Simulation summary

## WCo₃In₂ (P4/mmm, no. 123)
DFT (PBEsol) results
elastic tensor component C33: 236.1 GPa
elastic tensor component C44: 105.0 GPa
Poisson's ratio (Hill): 0.315
speed of sound (longitudinal, polycrystalline): 4.922 km/s
shear sound speed (polycrystalline): 2.558 km/s
θ_D from elastic constants: 354.5 K